Within transition-state theory on r²SCAN+rVV10 (no better than guessing on published processes), the initial uptake of HfCl4 after the inhibitor 3-hexyne (100 Pa; a layer with a one-molecule gap in each cell wherever it stays) on adsorbate-free C54-TiSi$_{2}$(001) with respect to amorphous SiO$_{2}$ with 4.1 surface OH groups/nm² (precursor pressure of 10 Pa) (remark: this method missed its lab check on sticking probabilities; first steps on ideal surfaces, not a film's selectivity; one patch of a glass that a learned potential made; the slab has a lower form; this approach missed its lab check on selectivity; uptake on TiSi2(001) may be too high) is found to have a decades of uptake selectivity, TiSi$_{2}$(001) over SiO$_{2}$, at 150 °C of 0.0, a decades of uptake selectivity, TiSi$_{2}$(001) over SiO$_{2}$, at 250 °C of 0.0 and a decades of uptake selectivity, TiSi$_{2}$(001) over SiO$_{2}$, at 350 °C of 0.0.